Computed values

hydroxylated (001) face of anatase-phase TiO2 bearing 4.7 terminal OH groups per square nanometer, C atom (in C7H11NTi; bonded to H, 2 C and Ti; one of 5 alike) of the adsorbed product of the step O-H* + O-Ti(C5H5)(NMe2)2* → (O)2Ti(C5H5)(NMe2)* + HNMe2 (earlier: TiCp(NMe2)3 binds at O-H and loses NMe2 as HNMe2), coverage 0.78 per nm²; PBEsol ΔSCF on r2SCAN+rVV10 geometries (remark: its lab check passed, but had no case like this; the real surface's full reconstruction is left out; the product may have lower forms); C 1s binding energy (referenced to the vacuum level of the adsorbate-free surface, calibrated to one measured line) 289.80 eV
Si0.5Ge0.5(100)-(2×1), with one H on each dimer atom, C atom (in C9H17N2Zr; bonded to 3 H and N; one of 4 alike) of the adsorbed product of the step Si-H* + ZrCp(NMe2)3 → Si-Zr(C5H5)(NMe2)2* + HNMe2, coverage 0.82 per nm²; PBEsol ΔSCF on r2SCAN+rVV10 geometries (remark: its lab check passed, but had no case like this; one random arrangement of the alloy; the product may have lower forms); C 1s binding energy (referenced to the vacuum level of the adsorbate-free surface, calibrated to one measured line) 290.40 eV